MnSnSe4 [P2/m], two-dimensional crystal, layer count 2 | rVV10 | magnetic moment 0.5 μB per atom